Calculated properties

According to HSE06, MgSc$_2$Se$_2$Te$_2$ (space group C2, monoclinic) has a Debye temperature derived from elastic moduli of 153.1 K. According to PET-MAD-S 1.6 (machine-learned potential), Zr$_3$ZnIn$_2$ (space group P4/mmm, tetragonal) has a lowest q = 0 optical phonon frequency ν$_{opt}$ (minus sign if imaginary) of 69.47 cm⁻¹. At the r2SCAN level, In$_2$Ga$_2$PSb$_3$ (space group P$\bar{4}$m2, tetragonal) shows a bulk modulus of 53 GPa. At the PBEsol+DMFT level, Mo3Se4 (space group R-3) shows a calculated electronic band gap of 0.00 eV. In experiments on it, the band gap is 0 eV (Chevrel phase, a metal, no gap). At the LMBJ level, Li$_7$TaO$_6$ (space group R3, rhombohedral) shows a calculated lowest direct bandgap of 6.410 eV. At the optB88-vdW level, C2H9N4O4Bi (space group Cc) shows a calculated electronic band gap of 3.65 eV. According to EV93, Mn$_3$Fe$_2$Co$_2$ (space group Cm, monoclinic) has a magnetic moment per atom of 1.60 μB per atom. According to HSE06, ScPd2Cd (space group Fm-3m) has a density of states N(E) averaged over approximately E$_F$ ± 0.2 eV of 0.424 states/eV per atom and a mean Fermi velocity ⟨v$_F$⟩ of 8.448 10⁵ m/s.